DFT results

Ta2MoO8 in Cmm2, no. 35 was studied in DFT (PBEsol), where its E_form equals -2.57 eV atom⁻¹.